Computed values

| Formula | Symmetry | System | Method | Result | experiment |
|---|---|---|---|---|---|
| CsNiIr2Te6 | P-31m | - | r2SCAN+rVV10 | density 6.26 g/cm³; energy above competing phases 79 meV/atom; cohesive energy 3.98 eV/atom; states at Fermi level 0.30 per eV per atom | - |
| Sc2ZrWRu4 | R-3m | - | DFT (r2SCAN) | density 9.95 g/cm³; energy above competing phases 3 meV/atom; cohesive energy 6.41 eV/atom; states at Fermi level 0.12 per eV per atom | - |
| NiHf11O24 | P1 | - | DFT (r2SCAN) | density 9.76 g/cm³; energy above competing phases 44 meV/atom; cohesive energy 7.48 eV/atom | - |
| Ca8As2S5 | C2/m | spin polarisation off | DFT (r2SCAN) | density 2.79 g/cm³; cohesive energy 4.54 eV/atom | - |
| Na2Y2BiTe2 | P-3m1 | - | r2SCAN+rVV10 | density 5.40 g/cm³; cohesive energy 3.78 eV/atom; states at Fermi level 0.304 per eV per atom | - |
| zinc | P6_3/mmc | - | r2SCAN+rVV10 | density 7.63 g/cm³; energy above competing phases 12 meV/atom; cohesive energy 1.67 eV/atom; states at Fermi level 0.18 per eV per atom | Zn (hcp, P63/mmc): cohesive energy = 1.35 eV per atom; Zn (hexagonal close-packed, P63/mmc): density = 7.14 g/cm³ |
| TiPtAl | Pnma | no spin | DFT (r2SCAN) | density 9.37 g/cm³; cohesive energy 5.61 eV/atom; states at Fermi level 0.758 per eV per atom | - |
| GdNbO4 | C2/c | - | DFT (r2SCAN) | density 6.85 g/cm³; energy above competing phases -113 meV/atom; cohesive energy 7.05 eV/atom | - |
| BaNi2P4 | I4/mmm | - | DFT (r2SCAN) | density 5.12 g/cm³; energy above competing phases -13 meV/atom; cohesive energy 4.31 eV/atom; states at Fermi level 0.37 per eV per atom | - |
| AlMo(PO4)3 | R-3 | - | DFT (r2SCAN) | density 3.09 g/cm³; energy above competing phases 10 meV/atom; cohesive energy 5.58 eV/atom | - |
| MoRe2As7 | Fmm2 | - | r2SCAN+rVV10 | density 9.77 g/cm³; energy above competing phases -55 meV/atom; cohesive energy 4.56 eV/atom | - |
| B2 ruthenium aluminide | - | - | r2SCAN+rVV10 | density 8.07 g/cm³; cohesive energy 5.91 eV/atom; states at Fermi level 0.764 per eV per atom | density = 7.95 g/cm³ (B2) |
| CoRhGa2 | P4/mmm | - | DFT (r2SCAN) | density 9.91 g/cm³; energy above competing phases 3 meV/atom; cohesive energy 4.42 eV/atom; states at Fermi level 0.24 per eV per atom | - |
| Ba4Bi3 | I-43d | - | DFT (PBEsol) | density 6.77 g/cm³; energy above competing phases 19 meV/atom; states at Fermi level 1.06 per eV per atom | - |
| Bi12HfO20 | R3 | - | DFT (r2SCAN) | density 8.65 g/cm³; energy above competing phases 62 meV/atom; cohesive energy 4.20 eV/atom | - |
| ordered AcSb0.5As0.5 | R-3m | - | r2SCAN+rVV10 | density 7.54 g/cm³; energy above competing phases 16 meV/atom; cohesive energy 5.01 eV/atom | - |
| Ta16W16O87Te | R3m | - | DFT (r2SCAN) | density 6.33 g/cm³; energy above competing phases 50 meV/atom; cohesive energy 6.78 eV/atom | - |
| Zn8Sb15IF64 | Cm | - | rev-vdW-DF2 | density 4.68 g/cm³; energy above competing phases 38 meV/atom | - |
| ZrFe4P2 | P4_2/mnm | - | DFT (r2SCAN) | density 6.96 g/cm³; energy above competing phases -23 meV/atom; cohesive energy 5.06 eV/atom; states at Fermi level 0.55 per eV per atom | - |
| Sr2Ca2Be3(SO4)F12 | P-4m2 | - | r2SCAN+rVV10 | density 3.28 g/cm³; energy above competing phases 30 meV/atom; cohesive energy 5.43 eV/atom | - |
| Ba2La5As3S4 | R3m | - | DFT (r2SCAN) | density 5.35 g/cm³; energy above competing phases 11 meV/atom; cohesive energy 5.34 eV/atom; states at Fermi level 0.27 per eV per atom | - |
| KHf2Ti2N5 | C2/m | - | DFT (PBEsol) | density 8.18 g/cm³; energy above competing phases 260 meV/atom; states at Fermi level 0.27 per eV per atom | - |
| BiSbP6 | P213 | - | DFT (r2SCAN) | density 3.06 g/cm³; cohesive energy 3.06 eV/atom | - |
| Ba3Ir2O9 | R-3m | - | DFT (r2SCAN) | density 7.98 g/cm³; energy above competing phases 10 meV/atom; cohesive energy 5.18 eV/atom | - |